First-principles data

| compound | symmetry | method | result |
|---|---|---|---|
| tetragonal ZrCoRh2 | P4/mmm | DFT-r2SCAN | shear modulus 89 GPa; Young's modulus 231 GPa |
| tetragonal SiB10P10 | I4_1md | DFT-HSE06 | bulk modulus in HSE06 169 GPa; shear modulus in HSE06 166 GPa; Young's modulus in HSE06 374 GPa |